DFT results

Task: estimate the DFT-r2SCAN result for a hole trapped by its own lattice distortion in tetragonal lanthanum oxyfluoride [P4/nmm].
Answer: energy gain of the trapped state over the delocalized state 0.68 eV, height of the level above the top of the valence band 1.95 eV and lattice deformation energy 1.27 eV

Q: What does DFT-r2SCAN give for the (100) facet of InS4Sc6 [Cmcm] (terminated by InS4Sc6 over InS4Sc6)?
A: The tensile surface stress τ averaged over in-plane directions is 0.7 N/m.